At the transition-state theory on rev-vdW-DF2//r2SCAN+rVV10 (no better than guessing on published processes) level, the initial uptake of (2,4-dimethylpentadienyl)(ethylcyclopentadienyl)ruthenium after the inhibitor 3-hexyne (100 Pa; a layer with a one-molecule gap in each cell wherever it stays) on uncovered Ru(0001) compared with a SiOCH surrogate, methylated amorphous SiO2 carrying 2.8 Si-bound CH3 and 1.4 OH per nm² (precursor partial pressure 10 Pa) (remark: this method missed its lab check on sticking probabilities; first steps on ideal surfaces, not a film's selectivity; one patch of a glass that a learned potential made; the slab may have a lower form; this approach missed its lab check on selectivity; uptake on Ru(0001) is rough; uptake on SiOCH may be too low) shows a log10 of the uptake rate ratio of Ru(0001) to SiOCH at 250 °C of -1.9 and a log10 of the uptake rate ratio of Ru(0001) to SiOCH at 350 °C of -1.7.